Computed values

LDA run on SiSn (space group Cm, No. 8), +1.5% (001) biaxial strain (remark: doubtful: the average over energy may be far from the value at the Fermi level itself, and can even change the other way) finished: density of states within about 0.2 eV of the Fermi level = 0.060 states/eV per atom